{"formula": "trigonal In2CuNi2", "sg": "P-3m1", "case": "(0001) in-plane biaxial strain of +3%, no out-of-plane cell relaxation", "xc": "MACE-MPA-0 (machine-learned potential)", "energy relative to the unstrained cell [meV/atom]": 17.94, "mean in-plane stress, positive in tension [GPa]": 5.407}
{"formula": "rhombohedral MnTeS2", "sg": "R-3m", "xc": "DFT (LDA)", "computed band gap [eV]": 0.00}
{"formula": "monoclinic Ta2O5", "sg": "C2/m", "case": "-2.4% [100] uniaxial strain", "xc": "SevenNet-l3i5 (machine-learned potential)", "remark": "doubtful: it relaxed to a cell whose proportions differ from the given one's by over 8%", "energy relative to the unstrained cell [meV/atom]": 1.082, "uniaxial stress, positive in tension [GPa]": -0.774}
{"formula": "triclinic C54H58Ge2", "sg": "P-1", "xc": "HSE06+D3(BJ)", "computed band gap [eV]": 1.13}
{"formula": "Sc5Ru4Ga", "sg": "P4/mmm", "xc": "DFT-r2SCAN", "density [g/cm³]": 6.872, "mean distance to the nearest neighbour [Å]": 2.755, "lattice constant a [Å]": 3.236, "lattice constant c [Å]": 16.12, "mean distance from the Ru site to its 8 nearest neighbours [Å]": 2.774}
{"formula": "rhombohedral AgCa2LiCl6", "sg": "R3", "xc": "N12", "volume [Å³ per atom]": 24.1}
{"formula": "trigonal In4NP2Sb", "sg": "P3m1", "case": "P3m1 ordering, 10% unlike pairs", "xc": "DFT-PBEsol", "computed band gap [eV]": 0.00}
{"formula": "orthorhombic InB6N4As3", "sg": "Imm2", "case": "(010)-plane biaxial strain: -2.4%", "xc": "DFT (LDA)", "density of states within about 0.4 eV of the Fermi level [states/eV per atom]": 0.067}